Calculated properties

* MgRhZr in No. 129: r²SCAN N(E) within ~0.4 eV of E_F 0.574 states/eV per atom
* Ba3S7Ti2 in No. 139, at 1 GPa: GGA-PBEsol N(E) within ~0.4 eV of E_F 0.261 states/eV per atom
* V2B in I4/mcm: WC N(E) within ~0.4 eV of E_F 0.606 states/eV per atom
* HfTi2C3 in P-3m1: GGA-PBEsol N(E) within ~0.4 eV of E_F 0.141 states/eV per atom, shear modulus (VRH average) 76.97 GPa, Hill-averaged Young's modulus 204.6 GPa, C11 258.7 GPa, C12 210.9 GPa, C13 85.44 GPa
* C6Si3Ta2Ti in No. 156: LDA N(E) within ~0.4 eV of E_F 0.317 states/eV per atom
* LaMgPt2Sc in No. 22: r²SCAN+SOC N(E) within ~0.4 eV of E_F 0.678 states/eV per atom
* NbPdSi in No. 62, on the lattice of HfPdSi: MS1 N(E) within ~0.4 eV of E_F 0.559 states/eV per atom
* Cd2Pt3 in No. 12: r²SCAN N(E) within ~0.4 eV of E_F 0.515 states/eV per atom, highest Gamma-point phonon wavenumber of the calculated cell 194.7 cm^-1
* CaP2Ru2Sr in No. 74: r²SCAN N(E) within ~0.4 eV of E_F 0.508 states/eV per atom, highest Gamma-point phonon wavenumber of the calculated cell 389.5 cm^-1
* silicon(IV) selenide in No. 205: HSE06+D3(BJ) N(E) within ~0.4 eV of E_F 0.202 states/eV per atom, ΔE relative to I-42d 421.0 meV/atom
* BiCsN in No. 12: TM N(E) within ~0.4 eV of E_F 0.592 states/eV per atom
* TaNb2Au6Ga3 in Cmmm: HSE03 N(E) within ~0.4 eV of E_F 0.418 states/eV per atom, mixing energy relative to NbAu2Ga and TaAu2Ga in the P4/mmm structure -1.259 meV/atom
* TiNb2AlC2 in P63/mmc: HSE N(E) within ~0.4 eV of E_F 0.245 states/eV per atom
* Ag3Si in No. 12: HSE N(E) within ~0.4 eV of E_F 0.283 states/eV per atom
* H3Mo2W in No. 63: r²SCAN-L N(E) within ~0.4 eV of E_F 0.455 states/eV per atom, mixing energy relative to WH and MoH in the P63/mmc structure -1.244 meV/atom
* HfTi2V6Mn3 in Immm, -2.4% biaxial strain in the (001) plane: GGA-PBEsol N(E) within ~0.4 eV of E_F 1.023 states/eV per atom, E_strain 16.79 meV/atom, avg. in-plane stress (+ = tension) -8.550 GPa
* Al4CoCuTi4 in No. 38: vdW-DF3-opt2 N(E) within ~0.4 eV of E_F 0.796 states/eV per atom, mixing energy relative to Ti2CoAl2 and Ti2CuAl2 in the I4mm structure 13.35 meV/atom
* CdSnBiSb in Cm: r²SCAN+SOC N(E) within ~0.4 eV of E_F 0.257 states/eV per atom
* HfSe7TeW3 in No. 156: rVV10 N(E) within ~0.4 eV of E_F 0.177 states/eV per atom, shear modulus (VRH average) 26.13 GPa, Hill-averaged Young's modulus 66.11 GPa, C11 143.1 GPa, C12 43.60 GPa, C13 12.48 GPa
* copper germanium telluride in No. 8: AM05 N(E) within ~0.4 eV of E_F 0.235 states/eV per atom
* AuBa2Cu in No. 194: optB88-vdW N(E) within ~0.4 eV of E_F 0.627 states/eV per atom, highest Gamma-point phonon wavenumber of the calculated cell 143.1 cm^-1, mixing energy relative to BaCu and BaAu in the P63/mmc structure -41.60 meV/atom
* ordered Mo0.75W0.25C in No. 8: r²SCAN N(E) within ~0.4 eV of E_F 0.464 states/eV per atom, shear modulus (VRH average) 82.79 GPa, Hill-averaged Young's modulus 216.5 GPa, highest Gamma-point phonon wavenumber of the calculated cell 650.5 cm^-1, mixing energy relative to WC and MoC in the Cmcm structure -4.487 meV/atom, isotropic Poisson ratio (VRH) 0.308
* Al4CuNiRh6 in No. 139, -0.75% biaxial strain in the (100) plane: HSE N(E) within ~0.4 eV of E_F 0.278 states/eV per atom, near-E_F spin polarization -6.98 %, maximum site-projected spin moment 1.387 μ_B, E_strain 1.776 meV/atom, avg. in-plane stress (+ = tension) -3.040 GPa
* Al2Cu2MoV in No. 99: vdW-DF-cx N(E) within ~0.4 eV of E_F 0.507 states/eV per atom